Computed values

[DFT (PBEsol)] MnFeAs (P-62m), (10-10)-oriented surface, 21.4 Å thick film: net magnetic moment μ = 1.48 Bohr magnetons per atom
[BEEF-vdW] CeAl (Cmcm), (110)-oriented surface, 8.6 Å thick film: net magnetic moment μ = 0.54 Bohr magnetons per atom
[optB88-vdW] VSe2 (vanadium(IV) selenide) (P-6m2): net magnetic moment μ = 0.28 Bohr magnetons per atom
[r2SCAN meta-GGA] Mn6GeSi (Pm-3) (remark: doubtful: the run may have ended in a false, metastable or unconverged electronic or spin state): net magnetic moment μ = 1.30 Bohr magnetons per atom
[DFT (PBEsol)] MnCo5 (P4/mmm), (101) surface, 4.7 Å film: net magnetic moment μ = 2.04 Bohr magnetons per atom
[HSE03] GdTe3 (gadolinium tritelluride) (Cmcm), ultrathin sheet, 2 monolayers: net magnetic moment μ = 1.75 Bohr magnetons per atom
[HSE06 hybrid DFT] Fe2C (diiron carbide) (Pbcm): net magnetic moment μ = 1.49 Bohr magnetons per atom [experiment: Fe2C (ε): saturation moment per atom 1.15 μB]
[DFT (PBEsol)] Ti3RePd10Cu2 (Pmmm): net magnetic moment μ = 0.23 Bohr magnetons per atom